We ran LAK on r2SCAN geometries on a Zn atom (bonded to 4 O at 1.94 to 2.15 Å) in melt-quenched amorphous InGaZnO4 (quench rate 3 K/ps) (quenched sample no. 8, free of defects) (remark: such values missed their lab check; a learned potential made the glass) and found that its ⁶⁷Zn quadrupole coupling constant (C_Q) is 34.6 MHz.